Computed values

wurtzite GaN (space group P63mc), Na on Ga's site, charge 0, Cs but nearly C3v symmetry by RPBE at r²SCAN's lattice -> interatomic distance d_Na–N from the defect Na, averaged over 4 adjacent N atoms 2.196 Å